First-principles data

- single-layer antimonene contacted by Al(111): r2SCAN+rVV10 vacuum level with the sheet relative to that without it -0.025 eV